Formula; Space group; System; Theory; Remark; Result
V3Hg2AgSr2O12(101) surface; I41/acd, No. 142; -; r²SCAN; perhaps lowered by a distortion; surface formation energy 0.79 J/m²
CuAgBaSiTe4; I-4, No. 82; temperature: 600, bands: hse06, carriers: holes, doping: 19; phonons at Γ and the response to a field (r²SCAN); -; "static dielectric constant used in AMSET 12.5; polar phonon effective energy ħω_eff 15 meV"
GeO; P212121; -; HSE06; -; theoretical energy band gap 1.64 eV
VLiN2(213) surface; I-42d, No. 122; -; r²SCAN; may be polar; surface formation energy 1.93 J/m²